Computed values

DFT (PBEsol) gives rock-salt-structured BaO with Ba-site Ca substitution (4 in 16 f.u.) (one special quasirandom structure, stress-free) (remark: not checked against measurements) a total energy minus that of 0.75 rock-salt BaO + 0.25 rock-salt CaO of 130.4 meV per formula unit.